Calculated properties

Compound & Space group & Theory & Energy above hull [meV/atom] & Density [g/cm³] & Formation energy with spin-orbit coupling [eV/atom] \\
\hline
orthorhombic InMnFrF6 & Imma, orthorhombic & r2SCAN+U & 0.0 & 5.07 & -2.946 \\